Calculated properties

an O vacancy near the interface of amorphous Al2O3 on β-Ga2O3(-201) (1.9 Å into the amorphous Al2O3 from interface 2, at a site bonded to 3 Al) was studied in TASK (remark: one site in one model; shallow levels aren't counted; a lower structure may be missing), where its stable charge across the gap of β-Ga2O3 equals 2 e.